First-principles data

A nickel-on-copper substitution in hexagonal Ba₂AuCuAs₂ in P6̄m2 (1 in 4) was studied in HISS, where its electronic density of states near the Fermi level (within about 0.4 eV) equals 0.135 states/eV per atom.
Within HSE06, a strontium-on-lanthanum substitution (6-fold site) in orthorhombic La₃NbO₇ in C222₁ (8.33% Sr) is found to have a calculated largest energy gap near the Fermi level of 4.150 eV, a calculated ε(lowest unoccupied) − ε(highest occupied) of 0.000 eV, a total spin moment per cell of 1 μ_B and a largest local spin magnetic moment μ_spin of 0.259 μ_B. Experiment gives undoped La3NbO7 (phase not stated) a band gap of 3.9 eV (powder).